At the DFT (PBEsol) level, Lu on the vanadium site (Lu(V)) in Pt3V (Pm-3m) (1/8 substitution) shows a density of states within about 0.4 eV of the Fermi level of 0.952 states/eV per atom, a spin polarisation near the Fermi level of 63.16 % and a largest spin moment on one atom of 1.449 μB.
According to DFT (r2SCAN), Au substituting for Si (next to 6 Co and 3 Ti) in TiCoSi (P-62m) (16.7% Au) (remark: doubtful: the average over energy may be far from the value at the Fermi level itself, and can even change the other way) has a density of states within about 0.4 eV of the Fermi level of 0.689 states/eV per atom.
According to hybrid DFT (HSE06), a neutral vacancy on the Ti sublattice (V(Ti)) (site 2 of 2) in Ru6Nb2TaTi3 (P-3m1) (calculated in a cell of 36 atoms) has a density of states within about 0.4 eV of the Fermi level of 0.403 states/eV per atom.
At the MS2 level, W on the Ti site (W(Ti)) (11-fold site) in SnTi2 (P6_3/mmc) (1/24 substitution) shows a density of states within about 0.4 eV of the Fermi level of 0.918 states/eV per atom.
At the rev-vdW-DF2 level, Ta on the Mo site (Ta(Mo)) (site 2 of 2) in AlMo2C (R3m) (1/14 substitution) shows a density of states within about 0.4 eV of the Fermi level of 0.581 states/eV per atom.
According to N12, a neutral vacancy on the Ir sublattice (V(Ir)) (site 2 of 3) in Ga3CuIr4La2 (P-4m2) (calculated in a cell of 30 atoms) has a density of states within about 0.4 eV of the Fermi level of 0.498 states/eV per atom.
At the vdW-DF3-opt1 level, WV2Si6 (C222) shows a density of states within about 0.4 eV of the Fermi level of 0.413 states/eV per atom.
According to r²SCAN+SOC, a neutral vacancy on the Sr sublattice (V(Sr)) in Ag2Au3Sr (P6/mmm) (calculated in a cell of 36 atoms) (remark: doubtful) has a density of states within about 0.4 eV of the Fermi level of 0.325 states/eV per atom.
At the vdW-DF3-opt1 level, Nb2MoZn (P4/mmm) shows a density of states within about 0.4 eV of the Fermi level of 0.602 states/eV per atom.
According to TM, neutral interstitial Nb (Nb(i)) in NbZnF6 (P312) (calculated in a cell of 24 atoms) has a density of states within about 0.4 eV of the Fermi level of 0.585 states/eV per atom.
At the rSCAN level, In4N2PAs (P3m1) shows a density of states within about 0.4 eV of the Fermi level of 0.085 states/eV per atom.
At the r²SCAN+rVV10 level, Au3Nb13 (Pmmm) shows a density of states within about 0.4 eV of the Fermi level of 1.018 states/eV per atom.
According to r²SCAN+SOC, Al on the B site (Al(B)) (site 1 of 3) in Mo2VNbB4 (Amm2) (1/12 substitution) has a density of states within about 0.4 eV of the Fermi level of 0.415 states/eV per atom.
At the DFT (PBEsol) level, Be substituting for Pd in Pd3In (Pm-3m) (1 in 24) shows a density of states within about 0.4 eV of the Fermi level of 0.606 states/eV per atom.
At the BEEF-vdW level, Sb substituting for Ge (site 1 of 3) in Sr2AgGa3Ge4 (C222) (1 in 12) shows a density of states within about 0.4 eV of the Fermi level of 0.328 states/eV per atom.
According to WC, Au6Ag (P4/mmm) has a density of states within about 0.4 eV of the Fermi level of 0.254 states/eV per atom.